DFT results

Formula, Symmetry, Functional, Remark, Energy of formation [eV per atom]
TiPtO₄, I4₁md, vdW-DF2, doubtful: it includes the strain energy of another functional's geometry, -2.0